Y$_3$Ag$_2$Sn$_4$ [C2/m] / DFT (r2SCAN) / Y 4d partial density of states at the Fermi level per eV per Y atom: 0.45 / Ag 4d partial density of states at the Fermi level per eV per Ag atom: 0.040 / Sn 5s partial density of states at the Fermi level per eV per Sn atom: 0.015 / Sn 5p partial density of states at the Fermi level per eV per Sn atom: 0.19
Ca$_2$Zn$_5$Ga [Cmcm] / DFT (r2SCAN) / Ca 3d partial density of states at the Fermi level per eV per Ca atom: 0.64 / Zn 3d partial density of states at the Fermi level per eV per Zn atom: 0.008 / Ga 4s partial density of states at the Fermi level per eV per Ga atom: 0.028 / Ga 4p partial density of states at the Fermi level per eV per Ga atom: 0.80
Sr$_3$Cu$_6$P$_5$ [Pmmn] / DFT (r2SCAN) / Sr 4d partial density of states at the Fermi level per eV per Sr atom: 0.16 / Cu 3d partial density of states at the Fermi level per eV per Cu atom: 0.19 / P 3p partial density of states at the Fermi level per eV per P atom: 0.51
CaFeP [P4/nmm] / r2SCAN+rVV10 / Ca 3d partial density of states at the Fermi level per eV per Ca atom: 0.085 / Fe 3d partial density of states at the Fermi level per eV per Fe atom: 0.19 / P 3p partial density of states at the Fermi level per eV per P atom: 0.043
La$_2$NbRh$_3$As$_4$ [P$\bar{4}$m2] / DFT (r2SCAN) / La 5d partial density of states at the Fermi level per eV per La atom: 0.24 / La 4f partial density of states at the Fermi level per eV per La atom: 0.045 / Nb 4d partial density of states at the Fermi level per eV per Nb atom: 0.76 / Rh 4d partial density of states at the Fermi level per eV per Rh atom: 0.34 / As 4s partial density of states at the Fermi level per eV per As atom: 0.037 / As 4p partial density of states at the Fermi level per eV per As atom: 0.12
Ca2Pt [Fm-3m] / DFT (r2SCAN) / Ca 3d partial density of states at the Fermi level per eV per Ca atom: 0.15 / Pt 5d partial density of states at the Fermi level per eV per Pt atom: 0.034
Rh$_3$Zn$_8$ [C2/m] / DFT (r2SCAN) / Rh 4d partial density of states at the Fermi level per eV per Rh atom: 0.54 / Zn 3d partial density of states at the Fermi level per eV per Zn atom: 0.009
Mo$_4$Fe$_2$Si$_5$ [Ibam] / DFT (r2SCAN) / Mo 4d partial density of states at the Fermi level per eV per Mo atom: 1.16 / Fe 3d partial density of states at the Fermi level per eV per Fe atom: 0.92 / Si 3p partial density of states at the Fermi level per eV per Si atom: 0.092
La$_2$Pd$_4$SnSb$_3$ [P$\bar{4}$m2] / DFT (r2SCAN) / La 5d partial density of states at the Fermi level per eV per La atom: 0.56 / La 4f partial density of states at the Fermi level per eV per La atom: 0.11 / Pd 4d partial density of states at the Fermi level per eV per Pd atom: 0.27 / Sn 5s partial density of states at the Fermi level per eV per Sn atom: 0.11 / Sn 5p partial density of states at the Fermi level per eV per Sn atom: 0.33 / Sb 5s partial density of states at the Fermi level per eV per Sb atom: 0.044
Ca$_2$As$_2$Te [I4/mmm] / r2SCAN+rVV10 / Ca 3d partial density of states at the Fermi level per eV per Ca atom: 0.20 / As 4s partial density of states at the Fermi level per eV per As atom: 0.033 / As 4p partial density of states at the Fermi level per eV per As atom: 0.43 / Te 5s partial density of states at the Fermi level per eV per Te atom: 0.00 / Te 5p partial density of states at the Fermi level per eV per Te atom: 0.016
Zr$_2$Te$_3$ [R$\bar{3}$] / r2SCAN+rVV10 / Zr 4d partial density of states at the Fermi level per eV per Zr atom: 0.90 / Te 5s partial density of states at the Fermi level per eV per Te atom: 0.005 / Te 5p partial density of states at the Fermi level per eV per Te atom: 0.081
RhTiRuSe$_4$ [Cm] / DFT (r2SCAN) / Rh 4d partial density of states at the Fermi level per eV per Rh atom: 0.82 / Ti 3d partial density of states at the Fermi level per eV per Ti atom: 1.21 / Ru 4d partial density of states at the Fermi level per eV per Ru atom: 0.84 / Se 4p partial density of states at the Fermi level per eV per Se atom: 0.20